## α-cristobalite SiO2(101) with 4.9 single silanols per nm², band of the rock of CH3 bonded to C (the lower in wavenumber of 2 such; 4 modes per cell) at the reacting site after the step O-H* + Ru(EtCp)(dmpd) → O-Ru(dmpd)* + EtCpH (dmpd = 2,4-dimethylpentadienyl), 1.6 nm² cell
PBEsol results
remark: not checked against measurements; the product may have lower forms; rough, from few k-points
in-plane infrared intensity Ix + Iy per cell: 11 km/mol